First-principles data

HSE06 predicts that SrNiSeO6 (P312) (at the lattice parameters of SrNiTeO6) has a calculated E_gap of 2.82 eV.
r2SCAN gives C14 Laves phase TiCr2 (-3% biaxial strain parallel to (0001), zero out-of-plane strain) a N(E) within ~0.4 eV of EF of 0.669 states/eV per atom and an average in-plane normal stress (+ tensile, − compressive) of -16.75 GPa.